Simulation summary

When BF8Sb (No. 63) (scheme: MBD-FI, parts: molecules) is calculated with HSE06+MBD-FI (on r2SCAN+rVV10's structures), the lattice energy in HSE06+MBD-FI is 30.5 kJ/mol.